Simulation summary

[HSE06] zinc-blende GaP [F-43m], Ti on Ga's site, charge 0, spin 1/2, about D2 symmetry, nucleus: P with 4 Ga at 2.36 Å, 5.96 Å from the atom with the most spin, mean of 4 alike (remark: the isotropic part lacks core polarization): weakest principal phosphorus-31 hyperfine coupling = -1.65 MHz, intermediate-magnitude principal value of the ³¹P hyperfine tensor = -1.68 MHz, ³¹P principal hyperfine coupling constant (largest in magnitude) = -3.11 MHz
[HSE06] monoclinic zirconia [P2_1/c, monoclinic], Cr atom occupying a Zr lattice site (Cr(Zr)), charge +1, spin 1/2, about C1 symmetry, nucleus: Zr with 7 O at 2.06 to 2.31 Å, 3.33 Å from the atom with the most spin (remark: hardly checked against measurements for such a metal; the isotropic part is numerically unsure by about 3 MHz; the isotropic part lacks core polarization): smallest-magnitude principal value of the ⁹¹Zr hyperfine tensor = -8.10 MHz, A(⁹¹Zr) principal value (middle in magnitude) = -8.53 MHz, A(⁹¹Zr) principal value (largest in magnitude) = -11.4 MHz